{"formula": "LaPt", "sg": "No. 63", "experiment": "formation enthalpy = -199 kJ/mol (298 K, high temperature calorimetry)", "xc": "BLYP", "heat of formation [eV atom⁻¹]": -1.4}